Simulation summary

orthorhombic Sc$_6$Pt$_5$Zn in Immm
functional: r²SCAN
enthalpy of formation: -1.2 eV/atom